{"formula": "Ni2Fe", "sg": "I4/mmm", "xc": "PBEsol", "remark": "doubtful: it includes the strain energy of another functional's geometry", "relative energy vs. the Cmmm polymorph [meV atom⁻¹]": 16.55}
{"formula": "LaSr", "sg": "P-6m2", "xc": "MS2", "remark": "doubtful: it includes the strain energy of another functional's geometry", "relative energy vs. the Cmmm polymorph [meV atom⁻¹]": -19.33}
{"formula": "ZnMg3O4", "sg": "P4/mmm", "xc": "rigid-ion Morse (force field)", "relative energy vs. the Cmmm polymorph [meV atom⁻¹]": 0.55}
{"formula": "WTa", "sg": "Pm-3m", "xc": "LDA", "remark": "doubtful: it includes the strain energy of another functional's geometry", "relative energy vs. the Cmmm polymorph [meV atom⁻¹]": -33.72}
{"formula": "NbRuO4", "sg": "I-4m2", "xc": "MACE-MPA-0 (machine-learned potential)", "relative energy vs. the Cmmm polymorph [meV atom⁻¹]": 49.65}
{"formula": "NbAg", "sg": "Pm-3m", "xc": "PET-OMAD-S (machine-learned potential)", "relative energy vs. the Cmmm polymorph [meV atom⁻¹]": 309.4}
{"formula": "Ta2O5 (ditantalum pentoxide)", "sg": "Cmmm", "case": "relaxed from P2/m", "xc": "PBEsol", "relative energy vs. the Cmmm polymorph [meV atom⁻¹]": 0.00}
{"formula": "TiMo", "sg": "R-3m", "xc": "r2SCAN", "remark": "doubtful: it includes the strain energy of another functional's geometry", "relative energy vs. the Cmmm polymorph [meV atom⁻¹]": 282.2}
{"formula": "AsTaO4", "sg": "Pnna", "xc": "MACE-MPA-0+D3(BJ) (machine-learned potential)", "relative energy vs. the Cmmm polymorph [meV atom⁻¹]": -157.4}
{"formula": "B2 MoW", "sg": "Pm-3m", "xc": "SCAN", "remark": "doubtful", "relative energy vs. the Cmmm polymorph [meV atom⁻¹]": -31.78}
{"formula": "AgCo", "sg": "R-3m", "xc": "r2SCAN", "remark": "doubtful: it includes the strain energy of another functional's geometry", "relative energy vs. the Cmmm polymorph [meV atom⁻¹]": -32.36}
{"formula": "TiSi (titanium monosilicide)", "sg": "F-43m", "xc": "PBEsol", "relative energy vs. the Cmmm polymorph [meV atom⁻¹]": 1298}
{"formula": "MnFe3", "sg": "P4/mmm", "xc": "PET-OMat-S (machine-learned potential)", "relative energy vs. the Cmmm polymorph [meV atom⁻¹]": 6.17}